| Compound | Symmetry | Case | Functional | Remark | Result |
|---|---|---|---|---|---|
| Ti₂N | P4₂/mnm, #136 | Ru_N, chemical potentials bounded by the elemental phases or spontaneous vacancy formation, competing compounds not considered | optB86b-vdW on r2SCAN geometries | not checked against measurements | heat of solution of bulk ruthenium at the Ti-rich limit 2.99 eV; heat of solution of bulk ruthenium at the N-rich limit 7.34 eV |
| Ti2CN | I41/amd | Ag on N's site, an ordered alloy | RPBE on r2SCAN geometries | not checked against measurements | defect formation energy of dissolved Ag, chemical potentials set by bulk Ag and N₂ 7.00 eV |
| TiAl3 | I4/mmm | interstitial F, most stable site, F next to 2 Al and 1 Ti, F taken from F2 gas | RPBE on rescaled r2SCAN geometries | not checked against measurements | solution energy without ZPE correction -0.98 eV; ZPE-corrected solution energy (ZPE from r2SCAN) -0.95 eV |
| Ta₂N | P3̄1m, #162 | Li_Ta | PBEsol on r2SCAN geometries | not checked against measurements | solution energy of Li relative to bulk Li and bulk Ta 1.04 eV |